Calculated properties

thermal ALD of W on W(110) from WOF4, then Zn(C2H5)2, doses: 10 Pa for 2 s then 100 Pa for 10 s, with 5 s purges / a mean-field microkinetic model on r2SCAN+rVV10//rev-vdW-DF2 (worse than guessing on published processes) (remark: this model missed its lab check; saturation is unsure, as dense layers rebuild the surface; no growth of W, with solid C favoured; that may be false, as this functional puts deposition too far uphill) / net areal density of W atoms added per cycle at 100 °C: 0.00 atoms/nm² / net areal density of W atoms added per cycle at 300 °C: 0.00 atoms/nm² / net areal density of W atoms added per cycle at 400 °C: 0.00 atoms/nm²